Calculated properties

## Mg2Sn2S3Se [Cm, #8]
DFT-PBEsol results
electron effective mass: 0.35 m_e

## lithium antimonate [R-3, #148]
DFT-r2SCAN results
electron effective mass: 0.44 m_e

## alpha-HFeO2, +1.5% uniaxial strain along [100]
DFT-PBE results
electron effective mass: 2.52 m_e

## vacancy-ordered double perovskite cesium hexachlorostannate(IV)
WC results
electron effective mass: 0.61 m_e

## antifluorite lithium telluride
DFT-PBEsol results
electron effective mass: 0.34 m_e

## AlB3N2P2 [Pmm2, #25]
PBE+D3(BJ) results
electron effective mass: 0.50 m_e

## CaAl2ZrO6 [R32, #155]
DFT-PBEsol results
remark: doubtful
electron effective mass: 1.58 m_e

## ZrSn4S8Se2 [P3m1, #156], +1.5% biaxial strain in the (0001) plane
r2SCAN+rVV10 results
electron effective mass: 0.60 m_e

## B2NP [Amm2, #38], at 3 GPa
GFN1-xTB (tight binding) results
electron effective mass: 0.59 m_e

## LiLaTi2O6 [I-42m, #121]
DFT-PBEsol results
remark: doubtful
electron effective mass: 0.70 m_e

## Zn2SnSiO6 [R3]
DFT-PBE results
electron effective mass: 0.24 m_e

## AlBN2 [Amm2, #38], at 1.5 GPa
rVV10 results
electron effective mass: 0.45 m_e

## SnGe3S4 [Pm, #6]
DFT-PBE results
remark: doubtful
electron effective mass: 0.25 m_e

## TiSiC2 [P3m1], +2.4% biaxial strain in the (0001) plane, other dimensions held
RPBE results
remark: doubtful
electron effective mass: 0.34 m_e

## cubic cadmium(II) fluoride, on the lattice of CaF2
revPBE results
electron effective mass: 0.39 m_e
lab value: unstrained CdF2 (Fm-3m): electron mass 0.4 m_e

## Bi3AsSe6, two-dimensional crystal
DFT-r2SCAN results
electron effective mass: 0.14 m_e